Simulation summary

formula & symmetry & case & functional & surface energy [J/m2] \\
\hline
B1 BaSe (001) & - & slab thickness = 10.0 Å & r2SCAN+D3(BJ) & 0.4 \\
ScKO$_{2}$ (11$\bar{2}$0) & R$\bar{3}$m, no. 166 & slab thickness = 4.8 Å & DFT-PBEsol & 1.2 \\